r²SCAN predicts that orthorhombic AgCu4Pt4Ti (Pmmm) (under 5 GPa) has a calculated energy gap of 0.00 eV.
HSE06 gives LaCo2Ga2B (P4/mmm) (+3.38% shear strain between [100] and [001]) a calculated energy gap of 0.00 eV.